Simulation summary

rhombohedral C5 N3 Zr8 (R-3m), substitutional S impurity at the C site (site 2 of 3), 1/10 substitution; SOGGA; mean density of states in a window of roughly ±0.4 eV centred on E<sub>F</sub> 0.269 states/eV per atom
hexagonal niobium diselenide (P6<sub>3</sub>/mmc), substitutional Ta impurity at the Nb site (site 1 of 2), 1/12 substitution; rVV10; lattice parameter a 3.515 Å; unit-cell edge length c 25.27 Å; average bond length at the dopant site (6 nearest neighbors) 2.629 Å; relative change in volume per atom 0.160 %
LiH4AsCO3 (P21/c); rVV10; hole conductivity effective mass (directional harmonic mean) 5.036 m0
Cu2In2Sb (C2/m), (010) surface, 11.5 Å film; BEEF-vdW; workfunction 4.53 eV
triclinic Al4 Ba1 S6 Se1 (P1), far configuration; HSE06 (remark: doubtful: the reference from which the result counts may be unsound); energy of the pair relative to the two isolated defects -0.042 eV
trigonal Fe3 Ga2 Nb1 (P-3m1), (10-10) surface plane, 10.7 Å thick film; GGA-PBEsol; total magnetic moment per atom 0.34 Bohr magnetons per atom
NbW5Mo2 (I4/mmm), Sc substituting for Nb, 1 in 4; optPBE-vdW; mean density of states in a window of roughly ±0.4 eV centred on E<sub>F</sub> 0.461 states/eV per atom
rhombohedral Co3 Cu4 (R3); optB88-vdW (remark: doubtful: it includes the strain energy of another functional's geometry); enthalpy of formation 0.15 eV atom⁻¹
RaPtBr2Cl4 (C2); mBEEF; enthalpy of formation -1.36 eV atom⁻¹
tetragonal Ag4 As3 Ba2 Bi1 (P-4m2), neutral Ag monovacancy (site 1 of 3), 30-atom supercell, referenced to the pure elements; r2SCAN+SOC (remark: doubtful: it includes the strain energy of another functional's geometry); E<sub>f</sub> 0.66 eV
hexagonal Co3 Ti7 (P6<sub>3</sub>mc), neutral Ti monovacancy (site 3 of 3), 40 atoms/cell; HSE06; mean density of states in a window of roughly ±0.4 eV centred on E<sub>F</sub> 0.739 states/eV per atom
rhombohedral K4 Sb2 Zn1 (R-3m), substitutional Ga impurity at the Zn site, 1/4 substitution; HSE06 (remark: doubtful: differences from other cells or methods may come from unequal k-meshes, smearings or other settings); computed largest gap near E<sub>F</sub> 0.975 eV